First-principles data

1. cubic ZrNbV4 (space group F-43m), ε_[111] = +1%, uniaxial: GGA-PBEsol mean density of states in a window of roughly ±0.2 eV centred on EF 1.715 states/eV per atom, strain energy per atom 0.197 meV/atom, tension-positive uniaxial stress 0.386 GPa
2. orthorhombic MgHg3Se2Te2 (space group Cmm2): DFT-LDA volume 30.0 Å³/atom
3. tetragonal CaZn2Ga4 (space group I4/mmm): r²SCAN mean density of states in a window of roughly ±0.2 eV centred on EF 0.273 states/eV per atom
4. tetragonal Rb2MgCl4 (space group I4/mmm): GGA-PBEsol volume 28.3 Å³/atom
5. trigonal VMoSSe3 (space group P3m1): rev-vdW-DF2 formation energy from the elements -0.78 eV/atom
6. tetragonal Ca5Mg (space group P4/mmm): r²SCAN volume 39.3 Å³/atom
7. trigonal GaAlPBi (space group P3m1), at the lattice parameters of GaAlPSb: HSE calculated bandgap energy 0.21 eV
8. hexagonal ScCuIn (space group P63/mmc): SevenNet-l3i5 (machine-learned potential) volume 18.8 Å³/atom